First-principles data

MACE-MPA-0 (machine-learned potential) run on TaPdIn [Cmcm] finished: polycrystalline shear modulus in the Voigt-Reuss-Hill approximation = 45.72 GPa, Young's modulus E in the Hill approximation = 123.2 GPa, isotropic Poisson ratio (VRH) = 0.348, aggregate compressional wave velocity VP = 3.953 km s⁻¹, isotropic aggregate VS = 1.910 km s⁻¹, θD from elastic constants = 244.9 K
HSE run on AuCu3 [P63/mmc] finished: formation enthalpy = -0.06 eV/atom [experimental value: AuCu3 (phase not stated): formation enthalpy = -6.84 kcal/mol, or -0.0742 eV/atom (298.15 K)]
PET-MAD-S 1.6 (machine-learned potential) run on Sc4AuGa3 [P4/mmm] (remark: without LO-TO splitting) finished: highest-frequency Γ mode without LO–TO splitting = 245 1/cm
WC run on ZnAlAsS [R3m] finished: θD from elastic constants = 356.9 K
GGA-PBEsol run on YCo4Ga [F-43m] finished: volume = 13.2 Å³ per atom
WC run on Y3TiN4 [Cmmm] finished: volume = 12.9 Å³ per atom
PET-MAD-S 1.6 (machine-learned potential) run on CaY2Pt2Au [I4mm] finished: bulk modulus B = 74 GPa
BEEF-vdW run on Mg2Cd2STe3 [Cm], -2.4% biaxial strain in the (001) plane finished: volume = 32.2 Å³ per atom